1. clean Cu(111), reaction HfCp(OMe)3 → Hf(C5H5)(OMe)2* + OMe* (HfCp(OMe)3 = (cyclopentadienyl)trimethoxohafnium) at a full inhibitor layer of butanethiol (bound by BuSH → C4H9S* + ½ H2; 6.1 per nm²), less one molecule per cell,, 1.48 nm² cell: r2SCAN+rVV10 (remark: the inhibitors move aside, over an unknown barrier) Bader charge of the reacting Cu atom at the transition state 0.19 e, Bader charge of the reacting Hf atom at the transition state 2.42 e, Bader charge of the reacting O atom at the transition state -1.17 e